Compound; Space group; Case; Method; Result
hexagonal Ti₄InO₃; P6₃/mmc; -; SCAN; density of states N(E) averaged over approximately EF ± 0.4 eV 0.552 states/eV per atom
orthorhombic MnRu₅Co₆; Cmmm; lattice parameters set to MnFe₅Co₆ values; hybrid DFT (HSE06); "density of states N(E) averaged over approximately EF ± 0.4 eV 0.614 states/eV per atom; spin polarisation in the vicinity of the Fermi level 3.88 %; maximum atom-resolved spin moment 3.521 μ_B"